Q: What does TASK give for W_Ga with added H near the a-Al₂O₃/a-InGa₃Zn₂O₈ interface (within non-crystalline InGa₃Zn₂O₈, 0.6 Å from interface no. 1) (remark: one site in one model; a metastable level in HSE06; the passivant doesn't stay bonded at the defect; the same calculation in HSE06 missed its lab check)?
A: The ε(+3/+2) − E_VBM, a-InGa₃Zn₂O₈ is 1.42 eV.

Q: What does HISS give for an O vacancy near the interface of amorphous HfO2 on amorphous InGa3Zn2O8 (0.1 Å into the amorphous HfO2 from interface 2) (remark: one site in one model; a metastable level in HSE06; the same calculation in HSE06 missed its lab check)?
A: The ε(+1/0) − E_VBM, a-InGa₃Zn₂O₈ is 3.24 eV.